First-principles data

Formula, Symmetry, Case, Theory, Remark, top zone-centre optical mode [cm-1]
Au2In2Sb, P-3m1, -4.5% uniaxial strain along [11-20], r2SCAN meta-GGA, without LO-TO splitting, 145
tetragonal BeK2GeTe4, "I-4, no. 82", biaxially strained by +1% in the (001) plane, GGA-PBEsol, without LO-TO splitting, 454